Calculated properties

SrAl2GeO6 (space group C2/c) / r2SCAN / valence-band hole effective mass at an angle of 15° to the reciprocal axis a* 1.9 m_e / hole effective mass along the b axis 2.1 m_e / hole effective mass m_h* at 15° from [001] 3.8 m_e
Cu2SSeTeZr (space group C2/m) / r2SCAN / hole effective mass along the b axis 0.12 m_e / hole effective mass m_h* at 5° from [001] 0.59 m_e / valence-band hole effective mass at an angle of 5° to the reciprocal axis a* 3.1 m_e